Relaxed structures from a DFT study of Li on In's site in InAlP2 (P-4m2)

They can include metastable forms and reference structures, such as a clean host or a free molecule. Learned potentials proposed many of the starting structures, and made any amorphous part.

A periodic cell (Al12In11LiP24, charge -2), relaxed in r2SCAN with forces of up to 0.11 eV/Å left:
48
Lattice="-4.0164 -8.0328 -5.6938 4.0164 -8.0328 5.6938 -8.0328 4.0164 5.6938" pbc="T T T"
Al -2.069 -10.056 -2.871
Al -5.963 -6.014 -2.881
Al -2.067 -6.008 -2.871
P -1.99 -12.065 -1.562
P -6.029 -8.029 -1.556
P -2.008 -8.032 -1.56
P -2.001 -4.002 -1.553
P -6.045 -4.017 -1.548
In -8.125 -4.012 -0.055
In -3.992 -12.068 -0.004
In 0.003 -12.135 0.042
In -4.016 -8.035 -0.009
In -0.01 -8.031 0.003
Li -12.04 -4.015 0.011
In -4.019 -3.997 -0.01
In -0.005 -3.929 0.044
P 0.005 -14.161 1.51
P 0.008 -10.053 1.539
P -4.015 -10.045 1.546
P -8.054 -6.013 1.545
P 0.002 -6.011 1.541
P -8.051 -2.015 1.547
P 0 -1.902 1.512
P -4.022 -6.019 1.55
P -4.007 -1.997 1.558
Al -1.997 -10.047 2.84
Al -6.045 -6.035 2.839
Al -2 -6.031 2.845
Al -6.033 -1.995 2.834
Al -1.947 -2.01 2.819
Al -6.026 -10.104 2.867
Al 2.005 -9.986 2.878
Al 2.002 -6.086 2.876
P -6.031 -8.048 4.129
P -1.987 -8.038 4.142
P -6.027 -4.016 4.132
P -2.005 -4.019 4.139
P -6.041 0.013 4.133
P -6.141 -12.053 4.169
P 2.13 -8.036 4.178
In 0.1 -8.032 5.647
In -4.012 -8.037 5.685
In -4.013 -4.022 5.696
In -4.024 0.005 5.686
P -4.017 -6.033 7.239
P 0.015 -6.039 7.245
P -4.022 -2.005 7.235
Al -1.994 -5.97 8.556

A periodic cell (Al12In11LiP24), relaxed in r2SCAN:
48
Lattice="-4.0164 -8.0328 -5.6938 4.0164 -8.0328 5.6938 -8.0328 4.0164 5.6938" pbc="T T T"
P -4.011 -6.782 -4.024
Al -2.012 -9.885 -2.781
Al -6.026 -6.151 -2.803
P -2.067 -12.039 -1.627
P -5.988 -4.074 -1.59
P -2.078 -4.034 -1.625
P -6.119 -8.009 -1.365
P -1.947 -8.011 -1.366
In -8.058 -4.037 -0.077
In -4.005 -12.061 0.013
In -4.033 -4.005 0.029
In -8.123 -8.008 0.131
In -4.029 -8.014 0.069
P 0.005 -10.178 1.522
P -3.996 -10.055 1.548
P -0.019 -5.9 1.538
P -8.025 -2.041 1.534
P -8.066 -5.963 1.601
P -4.041 -6 1.6
P -4.012 -1.974 1.558
P -0.019 -1.234 1.682
Al -5.996 -10.119 2.838
Al -1.998 -10.081 2.837
Al 1.982 -6.064 2.828
Al -6.057 -6.016 2.885
Al -2.018 -5.995 2.86
Al -10.005 -2.143 2.878
Al -6.033 -2.002 2.85
Al -2.033 -1.852 2.913
P 1.98 -8.06 4.038
P -6.031 -12.073 4.106
P -5.995 -8.089 4.119
P -2 -8.046 4.105
P -1.965 -3.951 4.104
P -5.998 0.051 4.124
P -6.006 -4 4.168
In -8.067 0.062 5.545
In -8.056 -8.133 5.554
In 0.05 -8.05 5.62
In -3.99 -8.051 5.689
In -3.972 -3.993 5.681
In -7.954 -4.018 5.784
P 0.052 -6.067 7.203
P -3.979 -6.031 7.206
P -4.025 -2.021 7.272
Al -6.011 -6.017 8.485
Al -1.952 -5.971 8.5
Li -4.045 -4.028 10.911

A periodic cell (Al12In11LiP24, atomic moments summing to 1 μB), relaxed in r2SCAN with forces of up to 0.12 eV/Å left:
48
Lattice="-4.0164 -8.0328 -5.6938 4.0164 -8.0328 5.6938 -8.0328 4.0164 5.6938" pbc="T T T"
Al -2.018 -10.033 -2.824
Al -6.025 -6.023 -2.827
Al -2.024 -6.028 -2.822
P -1.988 -12.066 -1.552
P -6.041 -8.023 -1.528
P -2.004 -8.032 -1.517
P -6.088 -4.014 -1.527
P -2.038 -4.006 -1.536
In -3.994 -12.057 -0.001
In -4.026 -8.03 0.013
In -8.162 -4.014 -0.003
In -4.053 -4.006 0.019
In -0.007 -3.922 -0.004
P 0.01 -10.079 1.549
P 0.018 -5.993 1.543
P -8.063 -2.005 1.546
P -0.006 -14.136 1.596
P -3.999 -10.049 1.551
P -8.06 -6.019 1.552
P -4.012 -6.021 1.563
P -4.015 -1.996 1.563
P -0.003 -1.928 1.592
Al -6.032 -10.061 2.817
Al -6.036 -6.026 2.836
Al -1.987 -6.014 2.846
Al -6.046 -2.003 2.833
Al -1.997 -10.056 2.852
Al -2.002 -1.991 2.866
P -6.147 -12.058 4.084
P -6.008 -8.05 4.114
P -1.939 -8.036 4.126
P 2.118 -8.04 4.09
P -6.029 -4.017 4.123
P -1.991 -4.014 4.143
P -6.048 0.012 4.118
Li -8.019 -12.038 5.697
In -8.003 -8.129 5.687
In -3.981 -8.052 5.658
In 0.119 -8.037 5.685
In -8.019 -4.021 5.698
In -4.017 -4.019 5.671
In -4.046 0.019 5.681
P -4.017 -6.044 7.193
P 0.014 -6.03 7.241
P -4.011 -1.999 7.199
Al -5.997 -6.035 8.525
Al -2.025 -6.018 8.503
Al -5.988 -2.014 8.521

A periodic cell (Al12In11LiP24, charge +2), relaxed in r2SCAN with forces of up to 0.26 eV/Å left:
48
Lattice="-4.0164 -8.0328 -5.6938 4.0164 -8.0328 5.6938 -8.0328 4.0164 5.6938" pbc="T T T"
Al -6.085 -6.136 -2.986
Al -2.126 -10.145 -2.836
P -6.079 -4.107 -1.669
P -6.062 -8.062 -1.62
P -2.048 -8.085 -1.591
P -2.036 -4.199 -1.529
P -2.033 -12.002 -1.444
In -8.08 -4.039 -0.118
In -4.067 -8.017 -0.049
In -0.009 -7.977 -0.009
In -4.107 -4.055 -0.048
In 0.055 -4.09 0.148
Li -10.68 -4.184 0.943
P -0.137 -14.192 1.163
P -8.102 -2.021 1.427
P -4.031 -10.021 1.529
P -8.15 -6.017 1.482
P -4.008 -6.03 1.521
P -4.045 -2.072 1.543
P -0.034 -2.001 1.51
P -0.023 -10.006 1.58
P 0.168 -6.122 1.733
Al -6.076 -5.979 2.742
Al -2.049 -10.092 2.823
Al -6.06 -9.958 2.752
Al -1.966 -6.019 2.825
Al -10.083 -2.112 2.76
Al -6.108 -2.019 2.799
Al -1.971 -2.047 2.816
P -6.079 -7.963 4.047
P -6.43 -11.887 4.137
P -2.01 -8.057 4.086
P -6.099 -4.008 4.074
P -2.056 -4.035 4.122
P -6.136 -0.012 4.093
In -4.082 -8.03 5.58
In -4.098 -3.973 5.604
In -4.079 0.046 5.58
In -8.012 -7.943 5.662
In -0.091 -3.99 5.689
In -0.418 -8.021 5.991
P -3.992 -1.959 7.122
P -4.103 -6.002 7.163
P -0.174 -5.939 7.327
Al -6.054 -6.53 8.276
Al -2.239 -5.987 8.62
Al -5.697 -1.917 8.732
P -4.519 -3.391 10.627

A periodic cell (Al12In11LiP24, charge +2, atomic moments summing to 0.9 μB), relaxed in r2SCAN with forces of up to 0.20 eV/Å left:
48
Lattice="-4.0164 -8.0328 -5.6938 4.0164 -8.0328 5.6938 -8.0328 4.0164 5.6938" pbc="T T T"
Al -6.104 -6.114 -2.945
Al -2.037 -6.077 -2.872
Al -2.126 -10.167 -2.818
P -6.031 -4.072 -1.682
P -6.095 -8.061 -1.589
P -2.091 -8.091 -1.594
P -2.078 -4.114 -1.561
P -2.098 -12.077 -1.46
In -7.988 -4.058 -0.128
In -4.106 -8.036 -0.023
In -4.107 -4.011 -0.014
In -0.02 -3.985 0.001
Li -10.367 -4.176 1.177
P -0.042 -14.205 1.327
P -0.084 -10.027 1.491
P -8.156 -6.031 1.512
P -4.085 -6.021 1.506
P -0.067 -6.043 1.531
P -8.094 -2.044 1.458
P -4.042 -1.971 1.46
P -0.052 -1.919 1.457
P -4.113 -10.033 1.564
Al -2.086 -10.043 2.81
Al -6.104 -5.997 2.778
Al -2.086 -6.021 2.817
Al 1.942 -5.842 2.755
Al -6.067 -1.988 2.751
Al -2.046 -2.01 2.781
Al -6.124 -9.998 2.855
P -6.053 -7.98 4.096
P -1.999 -8.036 4.085
P -6.076 -3.988 4.051
P -2.062 -4.009 4.091
P -6.109 -0.021 4.099
P -6.297 -11.971 4.262
P 3.732 -7.663 5.338
In -8.034 -8.038 5.632
In -4.013 -8.045 5.625
In 0.075 -7.962 5.607
In -8.06 -3.992 5.603
In -4.092 -3.992 5.606
In -4.098 -0.005 5.645
In -0.137 -4.006 5.733
P -4.079 -6.001 7.192
P -4.097 -2.03 7.232
P -0.133 -6 7.272
Al -6.1 -6.453 8.228
Al -2.152 -6.013 8.6

A periodic cell (Al12In11LiP24, charge +4), relaxed in r2SCAN with forces of up to 0.11 eV/Å left:
48
Lattice="-4.0164 -8.0328 -5.6938 4.0164 -8.0328 5.6938 -8.0328 4.0164 5.6938" pbc="T T T"
Al -6.076 -6.127 -2.922
Al -2.033 -10.089 -2.792
Al -2.026 -6.017 -2.834
P -5.992 -4.068 -1.711
P -6.077 -8.048 -1.571
P -2.086 -8.045 -1.577
P -2.098 -4.029 -1.591
P -2.138 -12.06 -1.524
In -7.922 -4.064 -0.165
In -4.098 -8.059 0.008
In -4.105 -4.043 -0.033
Li -10.052 -4.076 1.324
P -0.016 -14.283 1.385
P -0.103 -10.073 1.431
P -0.114 -5.985 1.441
P -0.011 -1.811 1.392
P -8.12 -6.019 1.497
P -4.08 -6.03 1.503
P -8.092 -2.057 1.455
P -4.064 -2.033 1.494
P -4.138 -10.058 1.592
Al -2.076 -10.063 2.777
Al -6.091 -6.017 2.774
Al -2.088 -5.964 2.791
Al -6.099 -2.038 2.791
Al -2.058 -1.941 2.778
Al -6.155 -10.04 2.899
P -2.017 -8.018 4.028
P -2.048 -3.961 4.046
P -6.082 -8.009 4.085
P -6.082 -4.026 4.058
P -6.077 -0.034 4.084
P -6.296 -12.053 4.353
In -8.075 -8.126 5.59
In -4.062 -8.063 5.598
In -8.055 -4.01 5.591
In -4.085 -3.992 5.566
In -4.074 -0.001 5.641
In -8.073 0.079 5.581
P 3.862 -8.049 5.682
In -0.16 -3.98 5.702
In -0.445 -7.981 5.94
P -4.045 -6.001 7.15
P -4.081 -2.046 7.206
P -0.127 -5.937 7.306
Al -6.091 -6.453 8.123
Al -6.121 -1.583 8.17
Al -2.163 -6.022 8.618

A periodic cell (Al12In11LiP24, charge -1, atomic moments summing to 0.5 μB), relaxed in r2SCAN with forces of up to 0.10 eV/Å left:
48
Lattice="-4.0164 -8.0328 -5.6938 4.0164 -8.0328 5.6938 -8.0328 4.0164 5.6938" pbc="T T T"
Al -2.011 -10.031 -2.833
Al -6.017 -6.035 -2.849
Al -2.014 -6.023 -2.841
P -2.002 -12.072 -1.565
P -6.041 -4.021 -1.553
P -2.019 -3.993 -1.558
P -6.045 -8.028 -1.525
P -1.996 -8.025 -1.528
In -8.119 -4.013 -0.057
In -4.02 -8.035 0.005
In -4.029 -4.002 -0.002
P 0.006 -10.084 1.532
P -4.014 -10.049 1.541
P -8.044 -6.005 1.55
P 0.004 -5.98 1.539
P -8.042 -2.015 1.54
P 0.004 -14.159 1.579
P -4.023 -6.018 1.55
P -4.018 -1.992 1.551
P 0.001 -1.915 1.589
Al -2.005 -10.054 2.834
Al -6.038 -6.031 2.844
Al -2.006 -6.027 2.84
Al -6.035 -1.997 2.835
Al -6.022 -10.105 2.856
Al 2.011 -9.991 2.855
Al 2.011 -6.081 2.86
Al -2.004 -1.991 2.854
P -6.016 -8.056 4.119
P -1.989 -8.042 4.128
P -6.022 -4.013 4.132
P -2.002 -4.019 4.135
P -6.03 0.022 4.123
P -6.127 -12.054 4.16
P 2.108 -8.038 4.162
In 0.083 -8.036 5.636
In -8.02 -8.14 5.684
In -4.005 -8.035 5.682
In -8.019 -4.015 5.704
In -4.012 -4.019 5.694
In 0.017 -4.033 5.692
In -4.042 0.007 5.708
In -8.034 0.107 5.681
P -4.013 -6.031 7.23
P 0.009 -6.045 7.23
P -4.019 -2.008 7.235
Al -1.996 -5.967 8.542
Li -4.012 -4.014 11.325

A periodic cell (Al12In11LiP24, charge +1, atomic moments summing to 0.5 μB), relaxed in r2SCAN:
48
Lattice="-4.0164 -8.0328 -5.6938 4.0164 -8.0328 5.6938 -8.0328 4.0164 5.6938" pbc="T T T"
P -4.011 -6.755 -4.016
Al -2.008 -9.887 -2.765
Al -1.974 -6.154 -2.797
Al -6.038 -6.147 -2.789
P -2.048 -12.038 -1.61
P -6.023 -4.073 -1.573
P -2.094 -4.037 -1.605
P -6.113 -8.009 -1.366
P -1.952 -8.011 -1.358
In -3.998 -12.056 0.009
In -8.089 -4.038 -0.029
In -4.055 -4.012 0.046
In -8.126 -7.994 0.111
In -4.033 -8.011 0.075
P -0.001 -10.185 1.526
P -0.01 -5.904 1.536
P -8.038 -2.029 1.538
P -3.984 -10.058 1.552
P -8.073 -5.974 1.609
P -4.035 -6.005 1.611
P -4.014 -1.985 1.573
P -0.018 -1.248 1.687
Al -6.005 -10.072 2.804
Al -1.993 -10.089 2.848
Al -6.054 -6.01 2.886
Al -2.001 -5.984 2.858
Al -6.045 -2.003 2.856
Al -2.034 -1.856 2.922
P -6.019 -12.069 4.033
P 1.95 -8.062 3.963
P -5.985 -8.082 4.118
P -1.956 -8.044 4.095
P -1.955 -3.951 4.106
P -6.014 0.048 4.126
P -6.01 -4 4.165
In -8.035 -8.161 5.576
In -8.075 0.075 5.56
In -3.964 -8.061 5.671
In 0.076 -8.059 5.666
In -3.971 -3.99 5.662
In -7.953 -4.024 5.779
P 0.052 -6.056 7.208
P -3.985 -6.037 7.176
P -4.017 -2.011 7.242
Al -6.003 -6.07 8.457
Al -1.979 -6.016 8.469
Al -6.026 -1.998 8.491
Li -4.058 -4.021 10.965

A periodic cell (Al12In11LiP24, charge +3, atomic moments summing to 0.4 μB), relaxed in r2SCAN with forces of up to 0.12 eV/Å left:
48
Lattice="-4.0164 -8.0328 -5.6938 4.0164 -8.0328 5.6938 -8.0328 4.0164 5.6938" pbc="T T T"
Al -6.115 -6.125 -2.933
Al -2.046 -10.099 -2.793
Al -2.031 -6.006 -2.824
P -5.991 -4.063 -1.721
P -6.108 -8.055 -1.568
P -2.097 -8.045 -1.572
P -2.1 -4.02 -1.578
P -2.139 -12.059 -1.509
In -7.917 -4.062 -0.171
In -4.125 -8.058 0.003
In -4.109 -4.015 -0.012
Li -10.043 -4.052 1.332
P -0.022 -14.287 1.396
P -0.119 -10.063 1.434
P -4.059 -1.949 1.421
P -0.019 -1.82 1.407
P -8.127 -6.018 1.506
P -4.108 -6.024 1.498
P -0.136 -5.987 1.454
P -8.1 -2.057 1.461
P -4.167 -10.061 1.59
Al 1.849 -5.777 2.649
Al -6.071 -2.003 2.746
Al -2.104 -10.036 2.778
Al -6.101 -6.013 2.794
Al -2.117 -5.995 2.792
Al -2.099 -1.955 2.765
Al -6.177 -10.038 2.908
P -2.037 -8.02 4.044
P -6.07 -3.996 4.045
P -2.056 -3.972 4.045
P -6.076 -8.007 4.108
P -6.083 -0.034 4.089
P -6.274 -12.065 4.339
In -8.075 -8.121 5.609
In -4.031 -8.052 5.627
In -0.002 -7.951 5.566
In -8.053 -3.996 5.589
In -4.082 -3.986 5.588
In -8.07 0.067 5.601
P 3.872 -8.057 5.69
In -0.157 -3.999 5.718
In -4.102 -0.022 5.675
P -4.069 -5.996 7.175
P -0.12 -6.005 7.241
P -4.135 -2.055 7.257
Al -6.122 -6.368 8.199
Al -2.135 -6.046 8.576

A periodic cell (Al12In11LiP24, charge +2), relaxed in r2SCAN with forces of up to 0.11 eV/Å left:
48
Lattice="-4.0164 -8.0328 -5.6938 4.0164 -8.0328 5.6938 -8.0328 4.0164 5.6938" pbc="T T T"
Al -6.149 -6.129 -2.949
Al -2.051 -10.141 -2.773
Al -2.022 -6.007 -2.819
P -5.987 -4.051 -1.748
P -6.153 -8.056 -1.556
P -2.097 -8.058 -1.567
P -2.078 -4.019 -1.572
P -2.15 -12.107 -1.508
In -7.899 -4.075 -0.177
In -0.067 -12.132 -0.075
In -4.149 -8.031 -0.012
In -4.104 -3.957 -0.018
P -0.094 -0.047 0.019
P -4.014 -1.806 1.281
P -0.007 -14.295 1.41
P -0.121 -10.048 1.436
Li -9.994 -4.076 1.37
P 0 -1.837 1.43
P -8.131 -6.029 1.517
P -4.144 -5.988 1.479
P -0.15 -5.978 1.49
P -8.084 -2.064 1.459
P -4.207 -10.03 1.59
Al -6.007 -1.964 2.685
Al -2.13 -1.939 2.735
Al -2.13 -9.997 2.774
Al -6.113 -6 2.81
Al -2.158 -6.003 2.777
Al -6.224 -10.041 2.91
Al 1.706 -6.131 2.98
P -6.056 -3.958 4.031
P -2.081 -3.957 4.034
P -6.09 -8.004 4.119
P -2.042 -8.008 4.055
P -6.073 -0.035 4.092
P -6.242 -12.079 4.34
In 0.3 -7.796 5.187
In -4.024 -8.056 5.62
In -8.049 -3.955 5.598
In -4.083 -3.961 5.622
In -8.047 0.041 5.631
In -0.159 -3.969 5.719
In -4.14 -0.088 5.747
P -4.069 -6.003 7.179
P -0.117 -6.032 7.167
P -4.25 -2.1 7.37
Al -6.124 -6.344 8.217
Al -2.099 -6.063 8.545

A periodic cell (Al12In11LiP24, charge +2, atomic moments summing to 0.8 μB), relaxed in r2SCAN with forces of up to 0.16 eV/Å left:
48
Lattice="-4.0164 -8.0328 -5.6938 4.0164 -8.0328 5.6938 -8.0328 4.0164 5.6938" pbc="T T T"
Al -6.125 -6.079 -2.874
Al -2.037 -6.017 -2.865
Al -2.056 -10.055 -2.837
P -5.974 -4.033 -1.673
P -2.113 -12.039 -1.564
P -2.097 -8.029 -1.594
P -2.108 -4.032 -1.596
P -6.112 -8.046 -1.549
In -7.976 -4.041 -0.226
In -4.106 -8.055 -0.007
In -4.084 -4.034 0.016
P -0.651 -0.019 0.249
Li -10.279 -4.031 1.092
P -0.088 -10.077 1.413
P -0.111 -5.972 1.441
P -8.115 -2.057 1.436
P -0.12 -14.252 1.454
P -8.135 -5.99 1.481
P -4.079 -6.045 1.527
P -4.062 -1.984 1.475
P -0.14 -1.84 1.478
P -4.093 -10.05 1.566
Al -6.105 -2 2.749
Al -2.046 -10.026 2.787
Al -6.108 -6.023 2.786
Al -2.071 -6.022 2.82
Al -6.103 -10.087 2.879
Al -2.131 -1.999 2.854
P -6.075 -4 4.044
P -6.044 -8.033 4.081
P -1.913 -8.033 4.09
P -2.054 -4.016 4.105
P -6.091 -0.012 4.073
P -6.221 -12.073 4.215
In -8.053 -8.14 5.588
In -3.984 -8.043 5.61
In 0.231 -8.016 5.605
In -8.061 -3.998 5.588
In -4.097 -4.011 5.613
In -8.083 0.1 5.592
In -0.099 -4.005 5.714
In -4.115 -0.006 5.67
P -4.056 -6.017 7.181
P -0.061 -6.03 7.208
P -4.091 -2.043 7.231
Al -6.11 -6.288 8.258
Al -6.14 -1.767 8.308
Al -2.078 -6.007 8.542

A periodic cell (Al12In11LiP24, charge +1, atomic moments summing to 0.5 μB), relaxed in r2SCAN with forces of up to 0.15 eV/Å left:
48
Lattice="-4.0164 -8.0328 -5.6938 4.0164 -8.0328 5.6938 -8.0328 4.0164 5.6938" pbc="T T T"
Al -6.151 -6.09 -2.896
Al -2.049 -10.102 -2.797
Al -2.016 -6.023 -2.842
P -5.96 -4.022 -1.714
P -2.09 -8.046 -1.574
P -2.073 -4.031 -1.575
P -2.125 -12.095 -1.546
P -6.16 -8.046 -1.535
In -7.942 -4.049 -0.247
In -0.055 -12.165 -0.076
In -4.132 -8.02 -0.023
In -4.084 -3.966 0.005
P -0.501 -0.037 0.282
Li -10.186 -4.066 1.126
P -4.021 -1.827 1.323
P -0.092 -10.06 1.422
P -8.099 -2.067 1.437
P -0.081 -14.262 1.507
P -8.143 -5.995 1.489
P -4.128 -5.998 1.501
P -0.132 -5.964 1.481
P -0.094 -1.857 1.536
P -4.144 -10.015 1.553
Al -6.037 -1.967 2.687
Al -2.09 -9.991 2.775
Al -6.128 -6.012 2.8
Al -2.13 -6.018 2.799
Al -2.163 -1.972 2.809
Al -6.152 -10.098 2.876
Al 1.751 -6.125 2.935
P -6.063 -3.967 4.029
P -6.082 -8.036 4.092
P -1.976 -8.016 4.076
P -2.09 -3.99 4.084
P -6.078 -0.015 4.075
P -6.169 -12.096 4.203
In 0.438 -7.835 5.222
In -4.009 -8.054 5.598
In -8.05 -3.955 5.603
In -4.1 -3.989 5.641
In -8.048 0.088 5.636
In -0.116 -3.976 5.71
In -4.152 -0.07 5.745
P -0.056 -6.054 7.133
P -4.052 -6.026 7.182
P -4.209 -2.089 7.341
Al -6.106 -6.315 8.245
Al -2.032 -6.023 8.514

A periodic cell (Al24In23LiP48, charge -2), relaxed in r2SCAN:
96
Lattice="0 8.0328 11.3876 8.0328 -12.0491 0 8.0328 12.0491 0" pbc="T T T"
In 3.998 -4 0.003
In 8.034 -4.026 0.013
In 12.067 -4 0.004
In 4.001 4.001 0.002
In 8.034 4.027 0.006
In 12.065 4 0.002
Li 8.038 12.049 0.018
In 8.034 -8.13 0.058
In 8.033 8.131 0.058
P 8.034 -10.147 1.528
P 8.032 -6.04 1.548
P 3.997 1.992 1.55
P 12.069 1.992 1.55
P 4.017 6.024 1.546
P 8.033 6.037 1.545
P 12.049 6.023 1.546
P 8.032 10.146 1.53
P 3.994 -1.992 1.55
P 8.032 -2.006 1.559
P 12.069 -1.994 1.551
P 8.032 2.006 1.551
Al 6.003 -2.004 2.838
Al 10.059 -2.003 2.839
Al 1.946 2.014 2.824
Al 6.007 2.003 2.833
Al 10.056 2.004 2.832
Al 14.119 2.014 2.822
Al 6.027 6.022 2.848
Al 10.037 6.022 2.848
Al 6.084 10.035 2.826
Al 9.978 10.036 2.826
Al 6.025 -6.023 2.851
Al 10.038 -6.023 2.851
P 6.026 -4.009 4.144
P 10.043 -4.01 4.144
P 2.009 0.002 4.142
P 6.024 0.003 4.144
P 10.043 0.004 4.143
P 14.059 0.001 4.14
P 2.015 4.02 4.147
P 6.025 4.007 4.143
P 10.044 4.008 4.143
P 14.053 4.019 4.147
P 6.018 8.025 4.149
P 10.048 8.026 4.147
In 8.033 -8.021 5.694
In 8.034 -4.018 5.708
In 4.002 -0.005 5.693
In 8.033 -0.01 5.701
In 12.066 -0.004 5.691
In 4.014 4.024 5.7
In 8.034 4.019 5.697
In 12.054 4.026 5.7
In 4.019 8.029 5.707
In 8.033 8.032 5.688
In 12.047 8.03 5.705
In 8.033 12.047 5.686
P 8.032 -6.03 7.248
P 8.032 -2.006 7.246
P 4.02 2.007 7.248
P 8.032 2.011 7.25
P 12.045 2.008 7.247
P 4.013 10.046 7.245
P 8.032 10.038 7.249
P 12.053 10.043 7.246
P 8.031 14.054 7.247
P 4.016 6.019 7.254
P 8.033 6.027 7.253
P 12.049 6.022 7.253
Al 6.018 10.033 8.544
Al 10.045 10.032 8.543
Al 6.023 -2.07 8.574
Al 10.039 -2.068 8.572
Al 6.023 1.994 8.559
Al 10.04 1.994 8.558
Al 6.019 6.033 8.552
Al 10.044 6.034 8.552
Al 2.006 6.082 8.573
Al 14.057 6.083 8.574
Al 6.023 14.072 8.552
Al 10.038 14.073 8.552
P 6.041 -0.017 9.84
P 10.026 -0.017 9.839
P 1.992 4.03 9.84
P 6.027 4.015 9.844
P 10.042 4.015 9.843
P 14.074 4.031 9.841
P 10.042 12.05 9.837
P 6.025 12.05 9.838
P 1.888 8.033 9.863
P 6.011 8.035 9.855
P 10.058 8.035 9.856
P 14.182 8.03 9.866
In 3.91 8.033 11.333
In 12.158 8.032 11.334
In 8.034 8.031 11.381

A periodic cell (Al24In23LiP48, charge +2), relaxed in r2SCAN:
96
Lattice="0 8.0328 11.3876 8.0328 -12.0491 0 8.0328 12.0491 0" pbc="T T T"
In 4.036 -4.018 0.035
In 8.046 -4.048 0.013
In 12.023 -3.963 0.044
In 8.152 -0.006 0.03
In 4.009 4.027 0.038
In 8.041 4.036 0.029
In 8.072 8.082 -0.001
In 12.02 4.021 0.072
P 8.015 12.024 0.101
P 12.131 -1.809 1.357
P 8.113 -10.249 1.487
Li 2.134 -0.026 1.457
P 12.069 1.924 1.48
P 8.131 10.221 1.496
P 8.036 -6.09 1.557
P 4.038 -1.984 1.58
P 8.07 -2.029 1.555
P 4.032 1.983 1.579
P 8.043 2.012 1.567
P 4.014 6.046 1.567
P 12.045 6.04 1.589
P 8.03 6.08 1.567
Al 10.134 -1.956 2.773
Al 10.074 1.95 2.831
Al 14.02 1.922 2.814
Al 5.988 10.116 2.785
Al 6.034 -6.052 2.855
Al 10.041 -5.993 2.852
Al 6.072 -2.007 2.872
Al 6.052 2.004 2.894
Al 10.037 5.998 2.862
Al 6.018 6.053 2.864
Al 2.06 2.083 2.961
Al 10.104 9.952 2.972
P 6.049 -4.033 4.143
P 10.06 -3.969 4.12
P 10.047 3.972 4.127
P 14.106 3.957 4.106
P 6.028 8.097 4.101
P 2.027 -0.004 4.166
P 6.052 -0.015 4.183
P 10.029 -0.033 4.184
P 14.031 -0.018 4.182
P 6.016 4.037 4.165
P 2.017 4.073 4.198
P 10.027 7.974 4.202
In 8.047 -3.963 5.696
In 4.053 -0.005 5.731
In 12.058 3.947 5.652
In 8.043 3.971 5.693
In 7.985 8.03 5.72
In 12.089 8.042 5.701
In 4.017 8.054 5.691
In 8.018 12.047 5.702
In 8.031 16.041 5.729
In 8.024 -0.08 5.789
In 12.013 -0.044 5.754
In 4.036 4.038 5.765
P 8.022 5.992 7.23
P 12.018 5.997 7.216
P 7.987 10.047 7.242
P 8.034 -5.986 7.275
P 4.021 2.001 7.272
P 8.036 1.975 7.271
P 12.058 1.993 7.27
P 3.969 6.076 7.308
P 3.927 9.989 7.333
P 11.99 10.024 7.263
P 8.032 14.04 7.271
P 7.898 -2.094 7.42
Al 14.024 5.681 8.334
Al 6.026 5.983 8.538
Al 5.991 10.052 8.543
Al 6.027 1.982 8.571
Al 10.041 2.004 8.561
Al 10.008 6.025 8.562
Al 9.977 10.016 8.552
Al 6.025 14.003 8.57
Al 10.043 14.018 8.562
Al 5.822 -2.093 8.735
Al 9.936 -2.032 8.658
Al 1.965 6.008 8.651
P 10.047 4.01 9.844
P 6.163 8.019 9.788
P 10.12 8.026 9.833
P 5.984 -0.02 9.893
P 10.04 -0.002 9.872
P 2.034 3.983 9.861
P 6.03 3.995 9.86
P 14.053 3.965 9.892
P 6.018 12.021 9.883
P 10.038 12.027 9.862
P 1.881 8.013 10.134
In 12.509 8.236 10.901
In 4.242 8.031 11.328
In 8.023 -0.067 11.382

A periodic cell (Al24In23LiP48, charge +4), relaxed in r2SCAN:
96
Lattice="0 8.0328 11.3876 8.0328 -12.0491 0 8.0328 12.0491 0" pbc="T T T"
In 4.024 -4.004 0.021
In 8.023 -4.046 0.013
In 8.054 0.009 0.027
In 4.015 4.02 0.026
In 8.025 4.061 0.029
P 15.982 0.005 0.066
In 11.691 0 0.269
Li 2.062 -0.02 1.41
P 8.095 -10.237 1.462
P 8.031 -6.082 1.547
P 8.042 -2.021 1.545
P 8.096 10.246 1.455
P 12.07 -2.066 1.568
P 4.01 -1.973 1.555
P 4.016 1.99 1.564
P 8.031 2.032 1.56
P 12.069 2.067 1.574
P 4.016 6.021 1.57
P 12.044 6.037 1.559
P 8.022 6.096 1.561
Al 6.025 -6.056 2.829
Al 10.034 -6.01 2.839
Al 6.037 -1.989 2.845
Al 10.034 6.023 2.838
Al 10.022 -2.022 2.874
Al 14.073 1.932 2.858
Al 6.03 2.026 2.882
Al 10.019 2.016 2.881
Al 2.057 2.082 2.946
Al 6.019 6.056 2.865
Al 10.087 9.972 2.946
Al 6.041 10.105 2.854
P 6.032 -4.026 4.098
P 2.003 0.001 4.149
P 10.06 -0.01 4.149
P 10.024 4.026 4.14
P 14.095 3.975 4.107
P 6.04 8.084 4.128
P 10.037 -4.022 4.155
P 6.039 0.002 4.153
P 14.037 -0.012 4.198
P 6.008 4.049 4.164
P 2.006 4.065 4.181
P 10.018 7.998 4.181
In 12.052 3.954 5.635
In 8.004 -4.008 5.657
In 4.029 0.048 5.68
In 8.054 0.026 5.686
In 8.023 4.015 5.697
In 8.004 8.04 5.728
In 12.09 8.037 5.652
In 4.017 8.058 5.696
In 8.028 12.055 5.716
In 8.03 16.044 5.708
In 12.013 -0.034 5.762
In 4.021 4.061 5.751
P 8.02 6.021 7.244
P 12.021 6.021 7.201
P 12.019 10.032 7.227
P 8.026 -5.987 7.26
P 8.035 -2.032 7.261
P 4.022 2.025 7.26
P 8.028 2.01 7.25
P 12.053 2.007 7.257
P 3.959 6.089 7.308
P 3.951 9.998 7.326
P 8.025 10.051 7.255
P 8.024 14.056 7.263
Al 6.003 -1.53 8.244
Al 14.029 5.552 8.239
Al 10.034 2.019 8.533
Al 6.013 6.009 8.531
Al 10.018 5.981 8.537
Al 6.011 10.072 8.537
Al 10.038 14.063 8.536
Al 6.03 2.072 8.551
Al 1.951 6.026 8.641
Al 10.018 10.089 8.555
Al 6.019 13.995 8.557
Al 9.978 -1.998 8.651
P 10.019 4.007 9.84
P 6.114 8.041 9.776
P 10.07 8.034 9.785
P 10.015 12.072 9.843
P 10.053 0.023 9.852
P 6.013 0.077 9.889
P 2.024 4.007 9.852
P 6.02 4.044 9.86
P 6.021 12.027 9.874
P 6.014 15.995 9.887
P 1.82 8.036 10.109
In 4.194 8.047 11.324
In 8.064 -0.048 11.375
In 12 3.973 11.383
In 11.997 12.093 11.384
In 8.066 16.121 11.375
